Simulation summary

Calculations on the gas-phase ligand exchange TiH2I2 + SiH4 → TiH3I + SiH3I with ωB97M-V//ωB97X-D3(BJ) (remark: not checked against measurements) yield a reaction enthalpy at 298 K of 111.9 kJ/mol, a Gibbs energy of reaction at 100 °C and 1 bar of 107.0 kJ/mol, a Gibbs energy of reaction at 200 °C and 1 bar of 105.2 kJ/mol, a Gibbs energy of reaction at 300 °C and 1 bar of 103.2 kJ/mol and a Gibbs energy of reaction at 400 °C and 1 bar of 101.1 kJ/mol. With rev-vdW-DF2, we obtain for the reaction Al(Me-amd)(C2H5)* → Al(C2H5)* + Me-amd* on Al/Cu-terminated η2-CuAl(001) (axes b < c < a) (Me-amd: N,N'-dimethylacetamidinate) a Al-N distance in the transition state (breaking bond) of 3.14 Å, a magnitude of the transition state's imaginary frequency (rigid slab) of 29 cm-1 and a zero-point correction to the forward barrier of 0.01 eV. With rev-vdW-DF2 with HSE06 band edges, we obtain for Ge on Se's site in MgZn7Se8 [F-43m] (an ordered alloy, on the 16e site with 4 Zn neighbours at a mean 2.47 Å, with the pure elements as reservoirs) (remark: not checked against measurements) a formation energy with Fermi level in mid gap of 3.61 eV and a most stable charge with Fermi level in mid gap of 0.00 e. With HSE06 on r2SCAN+rVV10 geometries, we obtain for Mg-Mo codoped zincblende GaN with 6.25% and 2.08% of the cations replaced, respectively (stress-free, one quasi-random Ga44Mg3MoN48 cell) (remark: this method missed its lab check) a calculated band gap (counting any defect levels) of 2.31 eV. With LAK on r2SCAN geometries, we obtain for an O atom (bonded to 2 Ga and 1 Zn; 3.17 Å from the defect) at an O vacancy (charge +2; the missing O was bonded to 3 Ga; nearest metals Ga at 2.0 Å, Ga at 2.5 Å, Ga at 3.1 Å, Ga at 3.5 Å and Ga at 3.5 Å) in amorphous gallium zinc oxide with an atomic Ga:Zn ratio of 2:1 (remark: such values missed their lab check; a learned potential made the glass) a quadrupole coupling C_Q of ¹⁷O of 4.96 MHz. With r2SCAN+rVV10, we obtain for a free-standing (110) film of 10 cation layers cut from rock salt (Fm-3m) ZnO (2×2 cell, with 3 HF taken up on each face per 51 Å² cell) (remark: not checked against measurements; sensitive to the arrangement of H; the k-mesh can miss a band edge) an electron affinity (from the bulk band edge, mean of both faces) of 4.45 eV. With r2SCAN ΔSCF, we obtain for the O atom (of those within 4 Å) whose 1s level changes most at an O vacancy (charge +2) in amorphous In-Ga-Zn oxide (In:Ga:Zn = 1:1:2) (remark: not checked against measurements; a learned potential made the glass; without the cell's charged background, about 0.2 eV higher per unit of positive charge; some sites aren't minima in HSE06; most sites include a lasting rearrangement of the glass) a core-level O 1s binding-energy shift (relative to its element's mean in the defect-free film, mean over 35 sites) of 0.33 eV, a core-level O 1s binding-energy shift (relative to its element's mean in the defect-free film, lowest of 35 sites) of -0.94 eV, a core-level O 1s binding-energy shift (relative to its element's mean in the defect-free film, highest of 35 sites) of 1.07 eV, a core-level O 1s binding-energy shift (relative to its element's mean in the defect-free film, mean over the 3 sites where it's bonded to 1 Ga and 2 Zn) of 0.17 eV, a core-level O 1s binding-energy shift (relative to its element's mean in the defect-free film, mean over the 5 sites where it's bonded to 1 Ga and 3 Zn) of 0.74 eV and a core-level O 1s binding-energy shift (relative to its element's mean in the defect-free film, mean over the 3 sites where it's bonded to 2 In and 2 Zn) of 0.33 eV. Calculations on an O vacancy with added S near the interface of amorphous HfO2 on amorphous SiO2 (1.2 Å into the amorphous HfO2 from interface 1) with DFT-HSE06 (remark: one site in one model; the defect moves or rebonds away from this site; this method missed its lab check) yield an isotropic S-33 hyperfine coupling of the atom with the most spin (charge state +1) of 16.2 MHz. Calculations on gaseous CuCl(NMe3) (name: chloro(trimethylamine)copper) with PBE0-D3(BJ)//ωB97X-D3(BJ) (remark: not checked against measurements; the ion is at best metastable; a dipole-bound anion wouldn't show in this basis) yield an adiabatic electron affinity (the anion is in loosely held pieces) of -0.26 eV. With G0W0@ωB97X-D3(BJ)//ωB97X-D3(BJ), we obtain for gaseous P4 (name: tetraphosphorus) a binding energy of occupied level 1 (counted from the highest, with levels of like energy grouped) of 9.6 eV, a binding energy of occupied level 2 (counted from the highest, with levels of like energy grouped) of 10.5 eV, a binding energy of occupied level 3 (counted from the highest, with levels of like energy grouped) of 12.1 eV and a binding energy of occupied level 4 (counted from the highest, with levels of like energy grouped) of 17.2 eV. Calculations on the reaction O-H* + O-Ta(NtBu)(NEt2)2* → (O)2Ta(NtBu)(NEt2)* + HNEt2 (later ligand exchange; following O-H* + Ta(NtBu)(NEt2)3 → O-Ta(NtBu)(NEt2)2* + HNEt2; the grafted Ta is bonded to one O and one OH of the surface) on hydroxylated (0001) surface of hexagonal La2O3 with 10.0 OH groups per nm² (1.20 nm² cell) with transition-state theory on ωB97M-V//r2SCAN+rVV10 (remark: r2SCAN+rVV10 missed its lab check on barriers; may be largely strain; other bonds change too; the products lie above the transition state) yield a log10 of the rate constant of crossing the barrier in s⁻¹ (100 °C) of 6.7, a log10 of the rate constant of crossing the barrier in s⁻¹ (200 °C) of 7.9, a log10 of the rate constant of crossing the barrier in s⁻¹ (300 °C) of 8.7 and a log10 of the rate constant of crossing the barrier in s⁻¹ (400 °C) of 9.2. Calculations on a near-interface V_Ga at Al2O3/Ga-terminated GaAs(001) (6.1 Å into the GaAs from interface 1, the upper cation-terminated (001) face of GaAs against Al2O3, at a site bonded to 4 As) with DFT-HSE06 (remark: one site in one model; this method missed its lab check) yield an isotropic As-75 hyperfine coupling of the atom with the most spin (charge state -2) of 380.1 MHz. With PBE0-D3(BJ) on r2SCAN+rVV10 geometries, we obtain for the reaction Si-Si + H2 → Si-H + H-Si of one molecule with one Si-Si bond in amorphous silicon nitride with excess silicon and 13 at.% incorporated H (SiN:H, simulated as Si52N56H16) (at one 2.43 Å bond picked as typical, with the attacked Si bonded to 1 H, 2 N and 1 Si, and the leaving Si to 3 N and 1 Si at angles of 91°, 98° and 145° to the bond) (remark: barely checked against measurements; the glass is a bond-switching model; other bonds change too; probably about 0.2 eV too low, to judge by coupled cluster on molecules) a transition-state energy (relative to the free gas and the empty glass) of 2.22 eV and an activation barrier (from the molecule's lowest state beside the bond) of 2.36 eV. With HSE06 on r2SCAN geometries, we obtain for a Ga atom (bonded to 4 O; 3.57 Å from the defect) at an O vacancy holding two H (charge +2; as one H on metal and a hydroxyl; the missing O was bonded to 2 In and 2 Ga; nearest metals Ga at 1.7 Å, In at 2.3 Å, In at 2.4 Å, Ga at 2.6 Å and In at 3.5 Å) in a-InGaZnO (In:Ga:Zn = 3:2:1) (remark: such values missed their lab check; a learned potential made the glass) a quadrupole coupling C_Q of ⁷¹Ga of 18.0 MHz. Calculations on the etch step Cl2(g) → Cl (on a further Ge) + Cl (on the site's own Ge), with the surface's Ge-Ge and Ge-Ge parted, and Ge-H formed (the first reaction of Cl2 near the Ge-Ge chain bond of (*Ge)(*GeH)2GeH) on Ge(110) surface with each topmost Ge atom bonded to one H atom (1.36 nm² cell) with transition-state theory on rev-vdW-DF2//r2SCAN+rVV10 (remark: r2SCAN+rVV10 missed its lab check on barriers; a lower path may exist; another bond may react more easily) yield a log10 of the rate of crossing the barrier in s⁻¹ (from the gas at 1 Torr, per free site, 25 °C) of -2.9, a log10 of the rate of crossing the barrier in s⁻¹ (from the gas at 1 Torr, per free site, 250 °C) of -0.1, a log10 of the rate of crossing the barrier in s⁻¹ (from the gas at 1 Torr, per free site, 600 °C) of 1.5, a log10 of the rate constant of crossing the barrier in s⁻¹ (from the adsorbed state, 25 °C) of 3.0, a log10 of the rate constant of crossing the barrier in s⁻¹ (from the adsorbed state, 250 °C) of 7.3 and a log10 of the rate constant of crossing the barrier in s⁻¹ (from the adsorbed state, 600 °C) of 9.6. Calculations on a C atom (in C2H3Cl2HfO2; bonded to 2 O and C) of the adsorbed product of the step O-HfCl3* + AcOH → O-HfCl2(OAc)* + HCl (earlier: HfCl4 binds at O-H and loses Cl as HCl) on α-cristobalite SiO2(101) with 4.9 single silanols per nm² (coverage 0.61 per nm²) with r2SCAN ΔSCF on r2SCAN+rVV10 geometries (remark: its lab check passed, but had no case like this; the product may have lower forms; less sure, as electrons probably drifted into a level that the hole pulls down) yield a core-level C 1s binding energy (from the vacuum level of the adsorbate-free surface, calibrated to one measured line) of 294.99 eV.